Computed values

gas-phase ion-pair formation e⁻ + Cu(NMe2) → Cu⁻ + NMe2⁺ (rearranged) + e⁻ | CCSD(T)//ωB97X-D3(BJ) (remark: not checked against measurements) | thermodynamic threshold energy at 0 K: 6.60 eV
gas-phase dissociative ionization e⁻ + NiCl2(tmeda) → NiCl(tmeda) + Cl⁺ + 2 e⁻, tmeda: tetramethylethylenediamine | r2SCAN-D4//ωB97X-D3(BJ) (remark: not checked against measurements; the double hybrid and the other functionals disagree) | thermodynamic threshold energy at 0 K: 16.84 eV
the gas-phase dissociative electron attachment e⁻ + AlMe2(Me-amd) → AlMe2 + Me-amd⁻, Me-amd: N,N'-dimethylacetamidinato | CCSD(T)//ωB97X-D3(BJ) (remark: not checked against measurements) | thermodynamic threshold energy at 0 K: 3.45 eV
the gas-phase ion-pair formation e⁻ + Ti(NMe2)3(SMe) → Ti(NMe2)2(SMe)⁻ + NMe2⁺ (rearranged) + e⁻ | r2SCAN-D4//ωB97X-D3(BJ) (remark: not checked against measurements) | thermodynamic threshold energy at 0 K: 8.89 eV
the gas-phase ion-pair formation e⁻ + Mn(NH2)(CO)3 → Mn(CO)3⁺ + NH2⁻ + e⁻ | CCSD(T)//ωB97X-D3(BJ) (remark: not checked against measurements; some of this molecule's thresholds have a large triples correction) | thermodynamic threshold energy at 0 K: 9.66 eV
reaction WF$_4$Cl$_2$(g) + e⁻ → WF$_4$Cl(g) + Cl⁻(g) | CCSD(T)//ωB97X-D3(BJ) (remark: not checked against measurements; some of this molecule's thresholds have a large triples correction) | thermodynamic threshold energy at 0 K: -0.66 eV
gas-phase dissociative electron attachment e⁻ + IrCp(CO)(NCMe) → IrCp(NCMe)⁻ + CO, NCMe: acetonitrile | ωB97M-V//ωB97X-D3(BJ) (remark: not checked against measurements; far from the other functionals) | thermodynamic threshold energy at 0 K: 0.96 eV
the gas-phase dissociative ionization e⁻ + NbF5(NMe3) → NbF4(NMe3)⁺ + F + 2 e⁻ | r2SCAN-D4//ωB97X-D3(BJ) (remark: not checked against measurements) | thermodynamic threshold energy at 0 K: 12.21 eV
dissociative electron attachment to gas-phase TaCl$_4$(NiPr$_2$) yielding TaCl$_3$(NiPr$_2$)⁻ + Cl | ωB97M-V//ωB97X-D3(BJ) (remark: not checked against measurements; a ground state's spin is unsure; spin-contaminated) | thermodynamic threshold energy at 0 K: 2.47 eV
gas-phase dissociative ionization e⁻ + P(SMe)3 → P(SMe)2⁺ + SMe + 2 e⁻ | ωB97M-V//ωB97X-D3(BJ) (remark: not checked against measurements) | thermodynamic threshold energy at 0 K: 9.31 eV
gas-phase dissociative ionization e⁻ + Zr(OMe)3(OSiMe3) → Zr(OMe)3⁺ + OSiMe3 + 2 e⁻ | PBE0-D3(BJ)//ωB97X-D3(BJ) (remark: not checked against measurements) | thermodynamic threshold energy at 0 K: 11.38 eV
gas-phase dissociative electron attachment e⁻ + GaCl2(iPr-amd) → GaCl(iPr-amd)⁻ + Cl, iPr-amd: N,N'-diisopropylacetamidinato | PBE0-D3(BJ)//ωB97X-D3(BJ) (remark: not checked against measurements) | thermodynamic threshold energy at 0 K: 2.82 eV
gas-phase DEA channel NbCl$_5$(thf) + e⁻ → NbCl$_5$⁻ + THF, thf: tetrahydrofuran | PBE0-D3(BJ)//ωB97X-D3(BJ) (remark: not checked against measurements) | thermodynamic threshold energy at 0 K: -2.23 eV
gas-phase dissociative electron attachment e⁻ + TiCl2(NEtMe) → TiCl(NEtMe) + Cl⁻ | CCSD(T)//ωB97X-D3(BJ) (remark: not checked against measurements) | thermodynamic threshold energy at 0 K: 1.48 eV
gas-phase dissociative electron attachment e⁻ + Ti(NMe2)3(O2CH) → Ti(NMe2)2(O2CH) + NMe2⁻ | B2GP-PLYP-D3(BJ)//ωB97X-D3(BJ) (remark: not checked against measurements) | thermodynamic threshold energy at 0 K: 2.76 eV
gas-phase dissociative electron attachment e⁻ + SiMe3(NHtBu) → SiMe2(NHtBu) + CH3⁻ | CCSD(T)//ωB97X-D3(BJ) (remark: not checked against measurements) | thermodynamic threshold energy at 0 K: 3.83 eV